Calculated properties

[transition-state theory on optB88-vdW//r2SCAN+rVV10 (no better than guessing on published processes)] pair of bare W(110) and, as its reference, amorphous SiO2 with 4.1 OH/nm², initial uptake of dichlorobis(cyclopentadienyl)hafnium after the inhibitor bis(dimethylamino)dimethylsilane (100 Pa; a layer with a one-molecule gap in each cell wherever it stays), precursor partial pressure 10 Pa (remark: r2SCAN+rVV10 missed its lab check on sticking probabilities; first steps on ideal surfaces, not a film's selectivity; one patch of a glass that a learned potential made; the reference surface relaxed to a lower form; the slab has a lower form; this approach missed its lab check on selectivity; uptake on SiO2 may be too high; uptake on W(110) may be too high): decadic logarithm of the uptake rate ratio r(W(110))/r(SiO2) at 150 °C = 7.7